Calculated properties

Crystal  Space group  Theory  Remark  Result
Mg2C3  Pnnm  PET-MAD-S 1.6 (machine-learned potential)  -  isotropic shear modulus μ (Hill approximation) 49.46 GPa; VRH Young's modulus 126.4 GPa; ν_VRH 0.278; longitudinal wave speed c_L in a polycrystal 8.491 km/s; polycrystalline transverse sound velocity 4.712 km/s; θ_D from the mean sound velocity 671.2 K
ordered PbS0.25Se0.75  C2/m  PET-MAD-S 1.6 (machine-learned potential)  -  isotropic shear modulus μ (Hill approximation) 23.18 GPa; VRH Young's modulus 60.17 GPa; ν_VRH 0.298; longitudinal wave speed c_L in a polycrystal 3.192 km/s; polycrystalline transverse sound velocity 1.713 km/s; θ_D from the mean sound velocity 185.7 K
Y3Cu4Si2  C2/m  PET-OMat-S (machine-learned potential)  -  isotropic shear modulus μ (Hill approximation) 43.72 GPa; VRH Young's modulus 112.4 GPa; ν_VRH 0.285; longitudinal wave speed c_L in a polycrystal 5.036 km/s; polycrystalline transverse sound velocity 2.760 km/s; θ_D from the mean sound velocity 346.1 K
Y2SiSe  R-3m  PET-OMat-S (machine-learned potential)  -  isotropic shear modulus μ (Hill approximation) 39.85 GPa; VRH Young's modulus 99.11 GPa; elastic constant C11 108.2 GPa; elastic constant C12 37.45 GPa; elastic constant C13 43.99 GPa; elastic constant C33 113.4 GPa
AlNi2Hf2Sb  I-42d  PET-OMat-S (machine-learned potential)  -  isotropic shear modulus μ (Hill approximation) 79.36 GPa; VRH Young's modulus 196.9 GPa; elastic constant C11 250.6 GPa; elastic constant C12 67.19 GPa; elastic constant C13 64.63 GPa; elastic constant C33 245.3 GPa
Ba2SrCaO4  P4/mmm  HSE06 hybrid DFT  -  isotropic shear modulus μ (Hill approximation) 47.66 GPa; VRH Young's modulus 120.6 GPa; ν_VRH 0.265; longitudinal wave speed c_L in a polycrystal 5.359 km/s; polycrystalline transverse sound velocity 3.030 km/s; θ_D from the mean sound velocity 378.4 K
LaRhNiSi2  P4/nmm  MACE-MPA-0 (machine-learned potential)  -  isotropic shear modulus μ (Hill approximation) 56.70 GPa; VRH Young's modulus 144.7 GPa; elastic constant C11 189.8 GPa; elastic constant C12 62.03 GPa; elastic constant C13 77.36 GPa; elastic constant C33 156.7 GPa
ordered Cs0.5Rb0.5BrF  Cmcm  r2SCAN meta-GGA  -  isotropic shear modulus μ (Hill approximation) 7.84 GPa; VRH Young's modulus 20.93 GPa; enthalpy of mixing ΔH_mix from the I4/mmm end members RbBrF and CsBrF 7.827 meV atom⁻¹; ν_VRH 0.334; longitudinal wave speed c_L in a polycrystal 2.813 km/s; polycrystalline transverse sound velocity 1.404 km/s
SnSO  Imma  r2SCAN meta-GGA  -  isotropic shear modulus μ (Hill approximation) 41.59 GPa; VRH Young's modulus 103.8 GPa; ν_VRH 0.247; longitudinal wave speed c_L in a polycrystal 4.994 km/s; polycrystalline transverse sound velocity 2.893 km/s; θ_D from the mean sound velocity 361.0 K
Zn2Sc6CS  C2/m  PET-MAD-S 1.6 (machine-learned potential)  -  isotropic shear modulus μ (Hill approximation) 42.26 GPa; VRH Young's modulus 106.4 GPa; highest Γ-point phonon frequency of the simulation cell 501.7 cm⁻¹; enthalpy of mixing ΔH_mix from the Cmcm end members Sc3ZnC and Sc3ZnS 0.047 meV atom⁻¹; ν_VRH 0.259; longitudinal wave speed c_L in a polycrystal 5.809 km/s
NbRbCl6  R-3  DFT (PBEsol)  -  isotropic shear modulus μ (Hill approximation) 5.09 GPa; VRH Young's modulus 13.04 GPa; elastic constant C11 14.40 GPa; elastic constant C12 5.98 GPa; elastic constant C13 6.37 GPa; elastic constant C33 25.78 GPa
ZnCaCl4  I41/a  DFT (PBEsol)  -  isotropic shear modulus μ (Hill approximation) 15.67 GPa; VRH Young's modulus 41.80 GPa; elastic constant C11 73.27 GPa; elastic constant C12 33.00 GPa; elastic constant C13 28.40 GPa; elastic constant C33 56.44 GPa
Ag4Cu5  I4/mmm  MACE-MPA-0 (machine-learned potential)  -  isotropic shear modulus μ (Hill approximation) 34.69 GPa; VRH Young's modulus 93.64 GPa; elastic constant C11 163.8 GPa; elastic constant C12 57.84 GPa; elastic constant C13 90.23 GPa; elastic constant C33 130.8 GPa
Ca7PbO4Po4  I-42m  PET-MAD-S 1.6 (machine-learned potential)  -  isotropic shear modulus μ (Hill approximation) 16.41 GPa; VRH Young's modulus 44.75 GPa; highest Γ-point phonon frequency of the simulation cell 443.1 cm⁻¹; enthalpy of mixing ΔH_mix from the P4/nmm end members Pb2OPo and Ca2OPo 31.22 meV atom⁻¹; ν_VRH 0.363; longitudinal wave speed c_L in a polycrystal 3.599 km/s
RhCo3Y2  R-3m  r2SCAN meta-GGA  not the ground state; doubtful  isotropic shear modulus μ (Hill approximation) 36.39 GPa; VRH Young's modulus 99.28 GPa; elastic constant C11 197.7 GPa; elastic constant C12 115.3 GPa; elastic constant C13 80.12 GPa; elastic constant C33 163.3 GPa
Pb6SSe3Te2  C2/m  DFT (PBEsol)  -  isotropic shear modulus μ (Hill approximation) 28.17 GPa; VRH Young's modulus 71.20 GPa; ν_VRH 0.264
CsSrBiBr6  P312  DFT (PBEsol)  -  isotropic shear modulus μ (Hill approximation) 3.11 GPa; VRH Young's modulus 8.39 GPa; elastic constant C11 18.44 GPa; elastic constant C12 12.09 GPa; elastic constant C13 7.14 GPa
Co9IrRu4  P3m1  MACE-MPA-0 (machine-learned potential)  -  isotropic shear modulus μ (Hill approximation) 118.0 GPa; VRH Young's modulus 302.7 GPa; elastic constant C11 425.1 GPa; elastic constant C12 163.3 GPa; elastic constant C13 126.2 GPa; elastic constant C33 412.1 GPa
ordered InP0.5Sb0.5  Cm  DFT (PBEsol)  -  isotropic shear modulus μ (Hill approximation) 25.13 GPa; VRH Young's modulus 65.04 GPa; ν_VRH 0.294; calculated Vickers hardness (empirical relation) 3.795 GPa; longitudinal wave speed c_L in a polycrystal 4.012 km/s; polycrystalline transverse sound velocity 2.167 km/s
Ni3Co2Si10  I4/mmm  PET-OMat-S (machine-learned potential)  -  isotropic shear modulus μ (Hill approximation) 48.06 GPa; VRH Young's modulus 130.2 GPa; elastic constant C11 221.4 GPa; elastic constant C12 99.46 GPa; elastic constant C13 126.9 GPa; elastic constant C33 190.0 GPa
SnC6Si  I-4  PET-OMat-S (machine-learned potential)  -  isotropic shear modulus μ (Hill approximation) 184.5 GPa; VRH Young's modulus 442.0 GPa; elastic constant C11 480.8 GPa; elastic constant C12 122.5 GPa; elastic constant C13 166.8 GPa; elastic constant C33 335.4 GPa
FeCo3Ni8  P-31m  MEAM (force field)  -  isotropic shear modulus μ (Hill approximation) 89.96 GPa; VRH Young's modulus 234.8 GPa; elastic constant C11 328.6 GPa; elastic constant C12 143.4 GPa; elastic constant C13 127.2 GPa; elastic constant C33 356.3 GPa
KHI2  I4/mcm  PBEsol0  -  isotropic shear modulus μ (Hill approximation) 5.93 GPa; VRH Young's modulus 15.06 GPa; elastic constant C11 23.01 GPa; elastic constant C12 11.67 GPa; elastic constant C13 5.73 GPa; elastic constant C33 13.03 GPa
Ti2Nb3N5  I4/mmm  SevenNet-0 (machine-learned potential)  -  isotropic shear modulus μ (Hill approximation) 106.9 GPa; VRH Young's modulus 284.6 GPa; elastic constant C11 406.2 GPa; elastic constant C12 280.6 GPa; elastic constant C13 156.5 GPa; elastic constant C33 530.4 GPa
PdK2H6  Fm-3m  DFT (PBEsol)  -  isotropic shear modulus μ (Hill approximation) 9.21 GPa; VRH Young's modulus 23.41 GPa; elastic constant C11 28.90 GPa; elastic constant C12 11.10 GPa; elastic constant C44 9.43 GPa; ν_VRH 0.271
Mo4Mn5CrFe2  C2/m  PET-OMat-S (machine-learned potential)  -  isotropic shear modulus μ (Hill approximation) 91.60 GPa; VRH Young's modulus 242.8 GPa; highest Γ-point phonon frequency of the simulation cell 343.2 cm⁻¹; ν_VRH 0.325; longitudinal wave speed c_L in a polycrystal 6.202 km/s; polycrystalline transverse sound velocity 3.156 km/s
Mg2CdHgTe4  I-4  r2SCAN meta-GGA  -  isotropic shear modulus μ (Hill approximation) 13.72 GPa; VRH Young's modulus 36.84 GPa; elastic constant C11 49.59 GPa; elastic constant C12 33.33 GPa; elastic constant C13 33.50 GPa; elastic constant C33 50.52 GPa
Ta5WRu4  P4/mmm  PET-OMAD-S (machine-learned potential)  doubtful: the cell is unstable against strain in DFT  isotropic shear modulus μ (Hill approximation) 67.02 GPa; VRH Young's modulus 184.7 GPa; elastic constant C11 303.1 GPa; elastic constant C12 250.2 GPa; elastic constant C13 204.3 GPa; elastic constant C33 346.2 GPa
TaY3O7  C2221  MACE-MPA-0+D3(BJ) (machine-learned potential)  -  isotropic shear modulus μ (Hill approximation) 81.82 GPa; VRH Young's modulus 205.9 GPa; ν_VRH 0.258; longitudinal wave speed c_L in a polycrystal 6.314 km/s; polycrystalline transverse sound velocity 3.605 km/s; θ_D from the mean sound velocity 501.9 K
ZnCaAsCl  R-3m  PET-OMAD-S+D3(BJ) (machine-learned potential)  -  isotropic shear modulus μ (Hill approximation) 25.29 GPa; VRH Young's modulus 63.32 GPa; elastic constant C11 103.4 GPa; elastic constant C12 36.66 GPa; elastic constant C13 24.24 GPa; elastic constant C33 44.25 GPa
ordered Cd0.8Hg0.2S0.2Te0.8  R3m  DFT (PBEsol)  -  isotropic shear modulus μ (Hill approximation) 14.18 GPa; VRH Young's modulus 38.39 GPa; elastic constant C11 66.11 GPa; elastic constant C12 33.70 GPa; elastic constant C13 30.32 GPa; elastic constant C33 72.07 GPa
TiCo7Ni  Imm2  SevenNet-0 (machine-learned potential)  -  isotropic shear modulus μ (Hill approximation) 64.48 GPa; VRH Young's modulus 167.7 GPa; highest Γ-point phonon frequency of the simulation cell 250.5 cm⁻¹; enthalpy of mixing ΔH_mix from the I4/mmm end members TiNi8 and TiCo8 13.62 meV atom⁻¹; ν_VRH 0.300; longitudinal wave speed c_L in a polycrystal 5.119 km/s